Simulation summary

According to RPBE ΔSCF on r2SCAN+rVV10 geometries, a surface Cu atom (bonded to H and 9 Cu, and to Si of the adsorbate; 0.1 Å above the adsorbate-free surface's top heavy atom) beside intact adsorbed Si2H6 on pristine copper (111) substrate (coverage 1.14 per nm²) (remark: its lab check passed, but had no case like this; partly dissociated, with a bond stretched by over 18%; at best metastable, as a reacted form is lower) has a core-level Cu 2p3/2 binding energy (from the Fermi level, calibrated to one measured line) of 933.00 eV and a core-level Cu 2p3/2 binding-energy shift (relative to the substrate's own line) of 0.19 eV.